compound	space group	method	ionization energy [eV]
(111)-oriented Y₂CaTe₄ surface	P2/m	r2SCAN+rVV10	5.2